Computed values

Within r2SCAN+rVV10, Li-Ta codoped zincblende AlN with 4.17% and 4.17% of the cations replaced, respectively (stress-free, Al44Li2Ta2N48 SQS supercell, one configuration) is found to have a V/N_cation of 21.20 Å³.
The etch step (*O)3SiF + Cl(g) → (*O)2SiClF + *O• (Cl• breaking the Si-O back bond, from the Si side) on a-SiO2 with 4.1 F/nm² (site with one Si atom initially bonded to one F (1.56 Å) and three O (1.61, 1.62, 1.63 Å), 1.45 nm² surface cell) was studied in r2SCAN+rVV10 (remark: not checked against measurements; one patch of a glass that a learned potential made; one site of one small amorphous model; the surface is metastable, as it has a lower form; without the halogen atom's spin-orbit coupling), where its energy of adsorption before the reaction step (negative if bound) equals -0.37 eV, its reaction energy with the separated reactants as the zero of energy equals 0.76 eV and its energy change of reaction from isolated reactants to product, best site found equals 0.17 eV.
Within PBE0-D3(BJ)/SMD//B3LYP-D4, H3PO4-assisted hydrolysis of the Si–O bond in the SiO2 cluster model SiF3-OSi(OSiH3)3 in aqueous solution (3 additional explicit H₂O, etchant at 1 mol L⁻¹, associative reaction path) (remark: this method missed its lab check; in ωB97M-V/SMD it lies below a neighboring minimum, so is no barrier from that side) is found to have a relative free energy of TS3 (2 H transfers, 25 °C, isolated reactants = 0) of 23.2 kJ/mol.
HNMe2 adsorbed on bare amorphous Al2O3 (coverage 0.90 per nm², intact) was studied in ωB97M-V//r2SCAN+rVV10 (remark: not checked against measurements; one small patch, and a learned potential made the glass), where its binding energy to the surface (negative if bound) equals -1.88 eV.
Within ωB97M-V//r2SCAN+rVV10, the reaction H2O(g) → OH* + H* (dissociative adsorption) at two atoms of one trimer (bare As and bare As) on clean GaAs(111)B-(2×2) surface (1.66 nm² surface cell) (remark: r2SCAN+rVV10 missed its lab check on barriers; other bonds change too) is found to have a reverse reaction barrier of 0.71 eV.
Within PBEsol on HSE06 geometries, C_{N}–Zr_{Al} in wurtzite aluminium nitride (P6_3mc, hexagonal) (charge -1, spin 1/2, about Cs symmetry, nucleus: C with 3 Al at 1.89 to 1.91 Å and 1 Zr at 2.14 Å, part of the defect, 2.14 Å from the atom with the most spin) (remark: rough, as it's sensitive to the k-mesh) is found to have a carbon-13 contact hyperfine coupling of -2.36 MHz and an anisotropic ¹³C HFC A_aniso (A∥ = A_iso + 2A_aniso) of 1.51 MHz.
An O atom (bonded to 2 In, 1 Ga and 2 Zn; 2.91 Å from the defect) at an O vacancy (charge 0; the missing O was bonded to 2 In and 2 Zn; nearest metals Zn at 1.4 Å, Zn at 1.5 Å, In at 2.4 Å, In at 2.6 Å and Zn at 3.6 Å) in a-InGaZnO (In:Ga:Zn = 3:1:1) was studied in HSE06 on r2SCAN geometries (remark: such values missed their lab check; a learned potential made the glass), where its ¹⁷O quadrupolar coupling constant C_Q equals 2.79 MHz.
Within r2SCAN on HSE06 geometries, Mg_{C}–O_{C} in diamond (carbon) (charge +1, spin 3/2, about Cs symmetry, nucleus: C with 4 C at 1.52 to 1.55 Å, 4.74 Å from the atom with the most spin, mean of 4 alike) (remark: the ground state is unsure; in a test radical the isotropic part was over 25% off the all-electron value) is found to have a carbon-13 contact hyperfine coupling of 8.95 MHz and an anisotropic ¹³C HFC A_aniso (A∥ = A_iso + 2A_aniso) of 1.82 MHz.
The etch step *OH + *OH → *O + H2O(g) (H2O forming from OH and a neighbouring OH; once the site has reacted with 2 HCl) on clean (110) face of SnO2 in the tetragonal rutile structure (1.29 nm² surface cell) was studied in r2SCAN+rVV10 (remark: not checked against measurements; a better way to the gas may need less; sensitive to the slab's thickness), where its desorption energy of the gas-phase product equals 2.03 eV.
Within r2SCAN+rVV10, TiN(111), with a full layer of O in the places of the next N, and H on one O in three (remark: an idealized termination) is found to have an ε_d − E_F of surface-layer Ti of 0.75 eV.
Hacac adsorbed on Al/Ru-terminated RuAl(110) (Hacac: acetylacetone (enol)) was studied in rev-vdW-DF2 (remark: this method missed its lab check), where its ΔE_ads (negative for stable adsorption) equals -1.79 eV and its formation energy E_f with respect to gaseous CH4, H2O and H2 equals 3.51 eV.
As on N's site next to Ca on Ga's site in wurtzite GaN (P63mc) (charge +2, spin 1/2, about C1 symmetry, nucleus: N with 4 Ga at 1.94 to 1.97 Å, 3.28 Å from the atom with the most spin) was studied in DFT-HSE06, where its p-projected spin magnetization within the atom's PAW sphere equals 0.046 electrons.
gaseous AlCl2(NEt2) (name: dichloro(diethylamido)aluminium) was studied in G0W0@ωB97X-D3(BJ)//ωB97X-D3(BJ) (remark: not checked against measurements), where its binding energy of occupied level 14 counted down from the HOMO, degenerate levels counted once equals 15.1 eV, its binding energy of occupied level 15 counted down from the HOMO, degenerate levels counted once equals 16.2 eV, its binding energy of occupied level 16 counted down from the HOMO, degenerate levels counted once equals 17.0 eV, its binding energy of occupied level 17 counted down from the HOMO, degenerate levels counted once equals 19.3 eV, its binding energy of occupied level 18 counted down from the HOMO, degenerate levels counted once equals 21.0 eV and its binding energy of occupied level 19 counted down from the HOMO, degenerate levels counted once equals 23.1 eV.
Within DFT-HSE06, a Ge dangling bond (backed by two Si and one Ge) near the interface of SiO2 on relaxed Si0.75Ge0.25(001) (0.9 Å into the Si0.75Ge0.25 from interface 1, total charge 0, reaction: Ge• + HF → Ge-F + H) (remark: one path at one site in one model; the released atom ends up bonded, not free; the products have a lower arrangement; not checked against measurements) is found to have a FS energy referenced to the separated reactants, neutral dangling bond and gas-phase HF of 0.50 eV.
Within ωB97M-V//ωB97X-D3(BJ), an intermediate formed when WH(O)2Cl undergoes gas-phase ligand exchange with AlH3 to yield WH2(O)2 and AlH2Cl (singlet, W–Cl not yet broken, W–H already formed, no other reacting bond present) (remark: not checked against measurements) is found to have a 298 K enthalpy referenced to the isolated reactants of -169.0 kJ/mol.
Within DFT-r2SCAN, nitrogen vacancy (V_N) in the vicinity of the SiO2/GaN(1-100) interface (1.7 Å into the GaN from interface 1, total charge +1, reaction: the N vacancy + H2 → 2 H on its cations) (remark: one path at one site in one model; may include a change elsewhere in the stack; only H's modes are counted, with one too many at the saddle; not checked against measurements) is found to have a ΔZPE of the forward barrier for H of -0.055 eV, a zero-point correction to the forward migration or reaction barrier for ²H of -0.039 eV, a zero-point shift of the backward barrier, protium of -0.010 eV, a zero-point contribution to the barrier of the back reaction with deuterium of -0.007 eV, a ZPE correction to the reaction energy (H) of -0.045 eV and a ΔZPE of reaction for D of -0.032 eV.